Formula & Space group & Case & Method & Remark & Result & experiment \\
\hline
Th$_{2}$GaSi$_{3}$ & Imm2 & - & r²SCAN & - & crystal density 8.16 g/cm^3; cohesive energy per atom 5.42 eV atom⁻¹; electronic density of states at the Fermi level N(E$_{F}$) 0.609 per eV per atom & - \\
CrNi$_{2}$Ir & Pnma & - & r²SCAN & - & calculated VBM–CBM gap 0.0 eV & - \\
Mn$_{2}$PtO$_{6}$ & P4$_{2}$/mnm & (210) face & r²SCAN & may be polar & E$_{surf}$ 1.6 J/m^2 & - \\
BaLa2MnO6 & Cmc21 & - & r2SCAN+U & - & V/N 16 Å^3/atom & - \\
Zr$_{3}$V$_{2}$CrAs$_{3}$ & I4/mmm & double counting: fixed, bands: pbesol, kelvin: 600 & PBEsol+DMFT at 600 K with a fixed double counting, paramagnetic & - & energy gap from paramagnetic DMFT 0.0 eV; correlation-induced mass enhancement calculated with DMFT 1.69; γ$_{DMFT}$ per f.u. 43.9 mJ/(mol K²); maximum persistent local moment μ$_{loc}$ (one Cartesian component, paramagnetic DMFT) 1.28 μB; largest instantaneous local magnetic moment along one axis from DMFT 2.31 μB & - \\
Ca$_{3}$RuO$_{5}$ & Cc & - & r²SCAN & - & ΔE$_{f}$ -2.5 eV atom⁻¹ & - \\
RuRe2O6 & P21/c & - & r²SCAN & - & ΔE$_{f}$ -1.5 eV atom⁻¹ & - \\
Ba2NiAs2 & C2/c & - & r²SCAN & - & magnetization M 0.0 μB per atom & - \\
Y3ScSi3 & Pnma & - & r²SCAN & the magnetic order is undecided & magnetization M 0.1 μB per atom & - \\
SrNi$_{3}$O$_{6}$ & C2/m & - & r2SCAN+U & - & shear modulus G 51 GPa; Young's modulus 133 GPa & - \\
Cu$_{3}$FeRh$_{4}$O$_{9}$ & P$\bar{6}$m2 & - & r2SCAN+U+rVV10 & - & V/N 11 Å^3/atom & - \\
Cr$_{2}$SnTe$_{5}$ & P3 & - & r2SCAN+rVV10 & - & V/N 28 Å^3/atom & - \\
yttrium(III) phosphide (YP) & F$\bar{4}$3m & - & r2SCAN+rVV10 & - & crystal density 3.23 g/cm^3; cohesive energy per atom 5.22 eV atom⁻¹ & YP (Fm-3m): density 4.32 g/cm³ (X-ray), cohesive energy 1051 kJ/mol (heats of formation) \\
platinum monocarbide (PtC) & P312 & - & r2SCAN+rVV10 & - & crystal density 13.93 g/cm^3; decomposition energy (negative if stable) 100 meV atom⁻¹; cohesive energy per atom 6.82 eV atom⁻¹; electronic density of states at the Fermi level N(E$_{F}$) 0.78 per eV per atom & - \\
Th$_{2}$TaOs$_{5}$B$_{2}$O$_{2}$ & I4/mmm & - & r²SCAN & - & ΔE$_{f}$ -1.3 eV atom⁻¹ & - \\
Mo$_{5}$Si$_{2}$ & I4$_{1}$/amd & - & r²SCAN & - & V/N 14 Å^3/atom & - \\
Sc$_{3}$BSe$_{6}$ & C2/m & - & r2SCAN+rVV10 & - & ΔE$_{f}$ -1.4 eV atom⁻¹ & - \\
MnSb$_{2}$Se$_{5}$ & P2$_{1}$/m & - & r2SCAN+rVV10 & - & V/N 26 Å^3/atom & - \\
ScOs2Sb & Fm-3m & - & r²SCAN & - & calculated VBM–CBM gap 0.0 eV & - \\
Sb$_{2}$TeO$_{8}$ & P$\bar{1}$ & spin polarisation off & r²SCAN & - & V/N 12 Å^3/atom & - \\
CrBi$_{3}$As & C2/c & - & r2SCAN+rVV10 & the magnetic order is undecided & magnetization M 0.0 μB per atom & - \\
Ba$_{2}$CuNiMn$_{2}$N$_{3}$ & Immm & - & r²SCAN & the magnetic order is undecided & largest local moment 3.43 μB; net magnetization 0.00 T; magnitude of the spin polarisation P at the Fermi energy 0.00 %; magnetic energy difference ΔE = E$_{other}$ − E$_{FM}$ (lowest-energy other order) -748 meV per magnetic atom & - \\
Ti8VCo & P4/m & - & r²SCAN & - & ΔE$_{f}$ 0.0 eV atom⁻¹ & - \\
CoNi$_{4}$GeTe$_{2}$ & R$\bar{3}$m & - & r²SCAN & - & shear modulus G 50 GPa; Young's modulus 131 GPa & - \\
digallium monoxide (Ga$_{2}$O) & P2$_{1}$/c & - & r²SCAN & - & V/N 16 Å^3/atom & - \\
Mg$_{4}$Mn$_{3}$Ga$_{3}$ & R3 & - & r²SCAN & - & ΔE$_{f}$ -0.1 eV atom⁻¹ & - \\
InAlNbSe$_{5}$ & Pc & - & r2SCAN+rVV10 & - & ΔE$_{f}$ -0.9 eV atom⁻¹ & - \\
Ba3InSb4Y & Pnma & - & HSE06 & - & magnetization M 0.0 μB per atom & - \\
Fe$_{6}$InSn & P$\bar{6}$m2 & (10$\bar{1}$0) face & r²SCAN & - & E$_{surf}$ 1.3 J/m^2 & - \\
La$_{2}$PdIrO$_{6}$ & C2/m & - & r²SCAN & - & magnetization M 0.0 μB per atom & - \\
paramontroseite vanadium(IV) oxide & Pnma & (201) face & r²SCAN & - & E$_{surf}$ 0.7 J/m^2 & - \\
BiCu(CO$_{3}$)$_{2}$ & P6$_{3}$/mmc & - & r2SCAN+rVV10 & - & ΔE$_{f}$ -1.1 eV atom⁻¹ & - \\